DFT results

compound	symmetry	method	result	lab value
L10 FeNi	-	DFT (PBEsol)	lattice constant a 2.474 Å; c lattice constant 3.524 Å; D_calc 8.818 g/cc; mean nearest-neighbor separation 2.474 Å	a = 2.533, c = 3.582 Å (tetrataenite, X-ray diffraction); FeNi (tetrataenite, P4/mmm): density = 8.28 g/cm³
Ni17Pr2Si9	#69	DFT (PBE)	lattice constant a 10.89 Å; lattice constant b 11.29 Å; c lattice constant 11.44 Å	-
Co4HfSi4Zr	#12	DFT (PBEsol)	lattice constant a 10.24 Å; lattice constant b 3.698 Å; c lattice constant 7.393 Å; D_calc 7.858 g/cc; mean nearest-neighbor separation 2.343 Å; β (conventional cell) 111.2 °	-
CoCu3In4	#156	DFT (PBEsol)	lattice constant a 3.070 Å; c lattice constant 17.38 Å; D_calc 8.295 g/cc; mean nearest-neighbor separation 2.655 Å	-